First-principles data

Within PET-OMAD-S (machine-learned potential), t-hafnium oxide (+2.25% equibiaxial strain in (001), other strain components zero) is found to have an elastic strain energy of 19.59 meV/atom and an average in-plane stress (tensile positive) of 12.43 GPa.
NaMnO2 (P-1) (-3.6% biaxial strain in the (001) plane, other dimensions held) was studied in DFT (PBEsol) (remark: doubtful), where its elastic strain energy equals 26.64 meV/atom.
HfTi₃O₈ (P2) (+3% equibiaxial strain in (001), other strain components zero) was studied in DFT (r2SCAN) (remark: doubtful), where its elastic strain energy equals 26.55 meV/atom.
Cs₃BrI₂ (I4/mmm) ((001) biaxial strain, ε = -1.5%) was studied in SevenNet-l3i5 (machine-learned potential), where its elastic strain energy equals 1.720 meV/atom and its average in-plane stress (tensile positive) equals -0.336 GPa.
Within MACE-MPA-0 (machine-learned potential), CuInSn2O6 (Pmm2) (+1.2% uniaxial strain along [001]) is found to have an elastic strain energy of 0.578 meV/atom and a uniaxial stress (tension positive) of 1.082 GPa.
Within PET-OMat-S (machine-learned potential), NaLiI₆O₁₆ (P4̄) ((100) biaxial strain, ε = +1.6%) (remark: doubtful: the cells may differ in a second way, such as a distortion that only some of them made, so their differences needn't come from the stated change) is found to have an elastic strain energy of -0.819 meV/atom and an average in-plane stress (tensile positive) of 0.301 GPa.
α-silicon nitride ((0001) biaxial strain, ε = +1.5%) was studied in GFN1-xTB (tight binding), where its elastic strain energy equals 5.557 meV/atom and its average in-plane stress (tensile positive) equals 5.146 GPa.
Within DFT (PBEsol), Si₅GeN₈ (Cc) ((001) biaxial strain, ε = -1%) is found to have an elastic strain energy of 3.196 meV/atom and an average in-plane stress (tensile positive) of -4.591 GPa.
TiTaW₂ (P3̄m1) (+2% axial strain along [112̄0] at fixed cross-section) was studied in PET-OMAD-S (machine-learned potential), where its elastic strain energy equals 5.128 meV/atom and its uniaxial stress (tension positive) equals 5.040 GPa.
A two-dimensional crystal of MoSTe (+3% equibiaxial in-plane strain) was studied in DFT (PBE), where its elastic strain energy equals 21.80 meV/atom and its average in-plane stress (tensile positive) equals 3.416 N/m.
Na7LiB4O10 (P1) (+2% biaxial strain in the (001) plane, other dimensions held) was studied in SevenNet-l3i5 (machine-learned potential), where its elastic strain energy equals 2.838 meV/atom and its average in-plane stress (tensile positive) equals 1.842 GPa.
Within DFT (PBE), B₃Al₂Sb₅ (I4̄m2) ((001) biaxial strain, ε = +0.5%) is found to have an elastic strain energy of 0.454 meV/atom and an average in-plane stress (tensile positive) of 0.643 GPa.